Computed values

HSE06+D3(BJ) predicts that α-tetrathiafulvalene (C6H4S4) [P21/c] has a calculated energy gap of 2.2 eV.